Calculations on a (010)-oriented surface of SnGeBi2Se5 (space group Cm, monoclinic) (film 8.7 angstroms in thickness) with DFT-r2SCAN yield a γ_surf of 0.23 J/m2.
Calculations on Mn2Ni4Zn3 (space group C2/m, monoclinic) with DFT-PBEsol yield a net magnetization of 0.84 Bohr magnetons per atom.
Calculations on a (110)-oriented surface of MgNi2Ga (space group P4/mmm, tetragonal) (film 4.1 angstroms in thickness) with MS-PBEl yield a work function Φ of 4.19 eV.
Calculations on a (110)-oriented surface of Pd4Cu5 (space group I4/mmm, tetragonal) (film 11.3 angstroms in thickness) with EAM (force field) yield a γ_surf of 1.57 J/m2.
With DFT-HSE06, we obtain for the (010) surface of GaAlN2 (space group Pna21) (15.7 Å film) a calculated lowest direct bandgap of 3.882 eV.
Calculations on a (110)-oriented surface of Ti2Nb3N5 (space group I4/mmm, tetragonal) (film 6.5 angstroms in thickness) with DFT-PBEsol yield a γ_surf of 1.55 J/m2.
With DFT-HSE06, we obtain for a film, in (10-10) orientation, of La6In2Sb (about 8 Å thick, orientation given in the ordered crystal's axes, with gallium in place of the outermost indium) a calculated Eg of 0.00 eV.
With DFT-HSE06, we obtain for Ca5ZnPb3 (space group P6_3/mcm, hexagonal) a calculated Eg of 0.00 eV.
Calculations on a (110)-oriented surface of K3NbSe2Te2 (space group Fmm2, orthorhombic) (film 20.2 angstroms in thickness) with r2SCAN+D3(BJ) yield an EA of 3.80 eV.
Calculations on the (11-20) surface of Ta4AuSiC2 (space group P-6m2) (4.8 Å film) with DFT-HSE06 yield a DOS within ~0.2 eV of EF of 0.282 states/eV per atom.
Calculations on a (110)-oriented surface of BaVS3 (space group C222_1, orthorhombic) (film 22.9 angstroms in thickness) with MACE-MPA-0 (machine-learned potential) yield a γ_surf of 0.27 J/m2.
Calculations on Zn(Ag) (site 6 of 8) in Ag8CuIn5 (space group P3m1, trigonal) (doped with 3.12% zinc) with DFT-PBEsol yield a lattice parameter along the a axis of 3.046 angstrom, a unit-cell edge length c of 32.91 angstrom, a mean distance between the dopant and its 12 nearest neighbours of 2.827 angstrom and a relative change in volume per atom of -0.264 %.